Simulation summary

Q: What does revPBE give for ordered Si₀.₅Ge₀.₅S₂ (P2₁, #4)?
A: The hole mass (harmonic mean over directions) is 1.633 m_e.

Task: estimate the SevenNet-0 (machine-learned potential) result for Ba₂LiScO₄ (P4/mmm, #123).
Answer: lowest optical phonon at the zone centre (negative if imaginary) 65.73 cm⁻¹

Q: What does PBEsol give for SnGeSiN₄ (I2₁2₁2₁, #24)?
A: The mean electron effective mass is 0.24 m_e.

Task: estimate the PBEsol result for a sheet of BiSbTe2Se (remark: doubtful).
Answer: ionization energy 5.54 eV